Calculated properties

Calculations on a (100) slab of Bi2CaMn [P4/nmm, tetragonal] (9.0-Å-thick slab) with DFT-PBE (remark: not the ground state) yield a net moment of 0.74 μB per atom.